Computed values

crystal  symmetry  case  theory  volume [Å³ per atom]
trigonal Co2TeO6  P312  -  r²SCAN+rVV10  10.0
triclinic K2Mn2V9O17  P1  -  r²SCAN+U  12.3
tetragonal Fe2CoGe  P4/nmm  -  r²SCAN  11.6
tetragonal TiMnCu  P4/nmm  -  r²SCAN  14.3
orthorhombic copper cobaltite  Imma  -  r²SCAN  9.6
orthorhombic KEuNb2O6  Imm2  -  r²SCAN  12.9
Sc2MgAl2Si2  C2/m  -  GGA-PBE  18.0
tetragonal RbLiTe  P4/nmm  -  GGA-PBE  33.0
monoclinic Na2FeO3  Cc  -  r²SCAN+U  12.3
monoclinic LaAcMo2N6  Cm  -  r²SCAN+D4  13.5
tetragonal CuV2S4  I41/amd  -  r²SCAN  17.1
tetragonal LaNi2B2  I4/mmm  no spin  r²SCAN  13.4
VSb  Pnma  -  GGA-PBEsol  18.2
cubic ZnNiTe  F-43m  -  r²SCAN+rVV10  17.4
rhombohedral thallium(I) hydroxide  R-3m  -  rev-vdW-DF2  18.3
tetragonal MgAu2O4  P-42c  -  r²SCAN  13.6